H6 N3 O1 P1 (P2_1/c) was studied in r2SCAN+rVV10, where its 3p orbital population per P atom (occupied states) equals 1.3, its centre of gravity of the occupied P 3p states with respect to the top of the valence band equals -5.64 eV, its 2p orbital population per O atom (occupied states) equals 5.0, its centre of gravity of the occupied O 2p states with respect to the top of the valence band equals -2.38 eV, its 2p orbital population per N atom (occupied states) equals 4.4 and its centre of gravity of the occupied N 2p states with respect to the top of the valence band equals -4.08 eV.

Within r²SCAN, Al1 Ca2 Ga3 Zn4 (P-4m2) is found to have a 3p orbital population per Al atom (occupied states) of 2.7 and a centroid of the occupied Al 3p PDOS (E_F = 0) of -3.15 eV.

Within r²SCAN, Ca4Ir3 (C2/c) is found to have a 5d orbital population per Ir atom (occupied states) of 8.4 and a centroid of the occupied Ir 5d PDOS (E_F = 0) of -2.62 eV.

Fe1 Pd1 Rh2 (R-3m) was studied in r²SCAN, where its 3d orbital population per Fe atom (occupied states) equals 6.5, its centroid of the occupied Fe 3d PDOS (E_F = 0) equals -3.44 eV, its 4d orbital population per Rh atom (occupied states) equals 8.3, its centroid of the occupied Rh 4d PDOS (E_F = 0) equals -2.69 eV, its 4d orbital population per Pd atom (occupied states) equals 9.3 and its centroid of the occupied Pd 4d PDOS (E_F = 0) equals -2.77 eV.

Cu1 Ge3 Sr2 Zn4 (P-4m2) was studied in r²SCAN, where its 4p orbital population per Ge atom (occupied states) equals 4.0 and its centroid of the occupied Ge 4p PDOS (E_F = 0) equals -2.76 eV.

Within r²SCAN, Fe1 Pt12 Sn3 (P4/mmm) is found to have a 5p orbital population per Sn atom (occupied states) of 2.5 and a centroid of the occupied Sn 5p PDOS (E_F = 0) of -5.43 eV.

Cs3 I8 Mn2 Rb1 (P-3m1) was studied in r2SCAN+U+rVV10, where its 5p orbital population per Cs atom (occupied states) equals 6.0, its centre of gravity of the occupied Cs 5p states with respect to the top of the valence band equals -7.73 eV, its 4p orbital population per Rb atom (occupied states) equals 6.0, its centre of gravity of the occupied Rb 4p states with respect to the top of the valence band equals -10.02 eV, its 3d orbital population per Mn atom (occupied states) equals 5.3 and its centre of gravity of the occupied Mn 3d states with respect to the top of the valence band equals -3.38 eV.

Au1 La4 Se1 Te2 (P2/m) was studied in r2SCAN+rVV10, where its 5s orbital population per Te atom (occupied states) equals 1.6, its centroid of the occupied Te 5s PDOS (E_F = 0) equals -11.91 eV, its 5p orbital population per Te atom (occupied states) equals 4.4, its centroid of the occupied Te 5p PDOS (E_F = 0) equals -3.59 eV, its 4p orbital population per Se atom (occupied states) equals 4.5 and its centroid of the occupied Se 4p PDOS (E_F = 0) equals -4.16 eV.

Within r²SCAN, Al1 C1 O1 Sc1 (R-3m) is found to have a 2p orbital population per O atom (occupied states) of 5.0 and a centre of gravity of the occupied O 2p states with respect to the top of the valence band of -6.13 eV.

Within r²SCAN, Dy2Rh3Si5 (C2/c) is found to have a 5d orbital population per Dy atom (occupied states) of 2.3, a centroid of the occupied Dy 5d PDOS (E_F = 0) of -3.13 eV, a 4d orbital population per Rh atom (occupied states) of 8.4, a centroid of the occupied Rh 4d PDOS (E_F = 0) of -3.65 eV, a 3p orbital population per Si atom (occupied states) of 2.7 and a centroid of the occupied Si 3p PDOS (E_F = 0) of -4.17 eV.

Within r²SCAN, B1 Mg1 Pd3 (C2) is found to have a 4d orbital population per Pd atom (occupied states) of 9.3, a centroid of the occupied Pd 4d PDOS (E_F = 0) of -3.39 eV, a 2p orbital population per B atom (occupied states) of 2.5 and a centroid of the occupied B 2p PDOS (E_F = 0) of -4.44 eV.

Within r2SCAN+U, Ba1 Co1 O8 Te2 (C2/m) is found to have a 5p orbital population per Ba atom (occupied states) of 5.9, a centre of gravity of the occupied Ba 5p states with respect to the top of the valence band of -11.08 eV, a 3d orbital population per Co atom (occupied states) of 7.1, a centre of gravity of the occupied Co 3d states with respect to the top of the valence band of -2.18 eV, a 5s orbital population per Te atom (occupied states) of 0.7 and a centre of gravity of the occupied Te 5s states with respect to the top of the valence band of -9.27 eV.

Within r²SCAN, B4 Bi4 O14 (P-1) is found to have a 6s orbital population per Bi atom (occupied states) of 1.8, a centre of gravity of the occupied Bi 6s states with respect to the top of the valence band of -8.19 eV, a 6p orbital population per Bi atom (occupied states) of 1.3, a centre of gravity of the occupied Bi 6p states with respect to the top of the valence band of -3.77 eV, a 2p orbital population per B atom (occupied states) of 1.0 and a centre of gravity of the occupied B 2p states with respect to the top of the valence band of -4.46 eV.

Within r²SCAN, Ge1 Pt2 Sn1 Sr1 (P4/nmm) is found to have a 5d orbital population per Pt atom (occupied states) of 9.1, a centroid of the occupied Pt 5d PDOS (E_F = 0) of -3.59 eV, a 5s orbital population per Sn atom (occupied states) of 1.5, a centroid of the occupied Sn 5s PDOS (E_F = 0) of -7.80 eV, a 5p orbital population per Sn atom (occupied states) of 2.9 and a centroid of the occupied Sn 5p PDOS (E_F = 0) of -3.49 eV.

Within r2SCAN+U, NiFe2Ti3(PO4)6 (P1) is found to have a 3d orbital population per Ni atom (occupied states) of 8.2, a centre of gravity of the occupied Ni 3d states with respect to the top of the valence band of -2.55 eV, a 3d orbital population per Fe atom (occupied states) of 6.1, a centre of gravity of the occupied Fe 3d states with respect to the top of the valence band of -3.55 eV, a 3d orbital population per Ti atom (occupied states) of 1.9 and a centre of gravity of the occupied Ti 3d states with respect to the top of the valence band of -5.35 eV.

In1 Y6 Zn1 (I4/mmm) was studied in r²SCAN, where its 4d orbital population per Y atom (occupied states) equals 2.1, its centroid of the occupied Y 4d PDOS (E_F = 0) equals -1.14 eV, its 3d orbital population per Zn atom (occupied states) equals 10, its centroid of the occupied Zn 3d PDOS (E_F = 0) equals -7.15 eV, its 5s orbital population per In atom (occupied states) equals 1.2 and its centroid of the occupied In 5s PDOS (E_F = 0) equals -5.82 eV.

Within r²SCAN, NbPtAl (P63/mmc) is found to have a 4d orbital population per Nb atom (occupied states) of 4.2, a centroid of the occupied Nb 4d PDOS (E_F = 0) of -2.75 eV, a 5d orbital population per Pt atom (occupied states) of 8.9, a centroid of the occupied Pt 5d PDOS (E_F = 0) of -4.37 eV, a 3p orbital population per Al atom (occupied states) of 2.3 and a centroid of the occupied Al 3p PDOS (E_F = 0) of -3.85 eV.

Within r²SCAN, Hf4S (P2/c) is found to have a 5d orbital population per Hf atom (occupied states) of 3.0, a centroid of the occupied Hf 5d PDOS (E_F = 0) of -1.97 eV, a 3p orbital population per S atom (occupied states) of 4.4 and a centroid of the occupied S 3p PDOS (E_F = 0) of -6.32 eV.

Within r2SCAN+rVV10, Sc(OH)Br2·5H2O (P-1) is found to have a 3d orbital population per Sc atom (occupied states) of 1.1, a centre of gravity of the occupied Sc 3d states with respect to the top of the valence band of -3.87 eV, a 2p orbital population per O atom (occupied states) of 5.0, a centre of gravity of the occupied O 2p states with respect to the top of the valence band of -4.39 eV, a 1s orbital population per H atom (occupied states) of 0.4 and a centre of gravity of the occupied H 1s states with respect to the top of the valence band of -7.21 eV.

Co5 Mg1 Mn1 O12 (P1) was studied in r2SCAN+U+rVV10, where its 3d orbital population per Co atom (occupied states) equals 7.0, its centre of gravity of the occupied Co 3d states with respect to the top of the valence band equals -2.95 eV, its 3d orbital population per Mn atom (occupied states) equals 4.8, its centre of gravity of the occupied Mn 3d states with respect to the top of the valence band equals -3.93 eV, its 2p orbital population per O atom (occupied states) equals 4.9 and its centre of gravity of the occupied O 2p states with respect to the top of the valence band equals -3.26 eV.

Within r2SCAN+U, cubic Sr2NiMoO6 is found to have a 3d orbital population per Ni atom (occupied states) of 8.2, a centre of gravity of the occupied Ni 3d states with respect to the top of the valence band of -2.24 eV, a 4d orbital population per Mo atom (occupied states) of 3.3, a centre of gravity of the occupied Mo 4d states with respect to the top of the valence band of -4.44 eV, a 2p orbital population per O atom (occupied states) of 5.1 and a centre of gravity of the occupied O 2p states with respect to the top of the valence band of -2.32 eV.

Within r2SCAN+rVV10, Cr1 Mo2 Te6 (C2/m) is found to have a 5p orbital population per Te atom (occupied states) of 4.2 and a centroid of the occupied Te 5p PDOS (E_F = 0) of -3.02 eV.

Pa2PuO7 (R-3m) was studied in r²SCAN, where its 5f orbital population per Pu atom (occupied states) equals 4.8, its centre of gravity of the occupied Pu 5f states with respect to the top of the valence band equals -1.16 eV, its 2p orbital population per O atom (occupied states) equals 4.6 and its centre of gravity of the occupied O 2p states with respect to the top of the valence band equals -2.82 eV.

Within r²SCAN, MnFe3Si4 (R3) is found to have a 3d orbital population per Mn atom (occupied states) of 6.0, a centroid of the occupied Mn 3d PDOS (E_F = 0) of -2.59 eV, a 3d orbital population per Fe atom (occupied states) of 7.1, a centroid of the occupied Fe 3d PDOS (E_F = 0) of -2.27 eV, a 3p orbital population per Si atom (occupied states) of 2.9 and a centroid of the occupied Si 3p PDOS (E_F = 0) of -5.06 eV.